1. Ru(chd)(CO)3 adsorbed on Ru(0001) precovered with 7.5 H per nm², 1.59 nm² cell, chd: 1,3-cyclohexadiene: r2SCAN+rVV10//rev-vdW-DF2 (remark: the same calculation in rev-vdW-DF2 missed its lab check on clean surfaces) adsorption energy (negative if bound) -4.15 eV, change in adsorption energy from the clean surface (positive if weaker) 0.24 eV
2. wurtzite GaN with 16.7% Lu on the cation sublattice, (0001) film at +2% biaxial strain, one quasi-random Ga40Lu8N48 cell: r2SCAN (remark: not checked against measurements) longitudinal sound speed along c at open circuit 6.48 km/s
3. α-cristobalite SiO2(101) slab with single (Q3) silanols at a coverage of 4.9 nm⁻², C atom (in C6H19BHfN3O2; bonded to 3 H and N; one of 6 alike) of the adsorbed product of the step B-O-H* + Hf(NMe2)4 → B-O-Hf(NMe2)3* + HNMe2 (earlier: BCl3 binds at O-H and loses Cl as HCl, then H2O replaces the grafted group's Cl with OH, releasing HCl (twice)), coverage 0.61 per nm²: r2SCAN ΔSCF on r2SCAN+rVV10 geometries (remark: its lab check passed, but had no case like this; the product may have lower forms) core-level C 1s binding energy (from the vacuum level of the adsorbate-free surface, calibrated to one measured line) 290.76 eV
4. low-density amorphous InGaZnO4 (5.24 g/cm³), O atom (bonded to 1 In, 1 Ga and 1 Zn; 3.31 Å from the defect) at interstitial H (charge +1; as a hydroxyl; nearest metals Zn at 2.4 Å, In at 2.6 Å, In at 2.9 Å, In at 3.1 Å and Ga at 3.2 Å): HSE06 on r2SCAN geometries (remark: such values missed their lab check; a learned potential made the glass) quadrupole coupling C_Q of ¹⁷O 5.29 MHz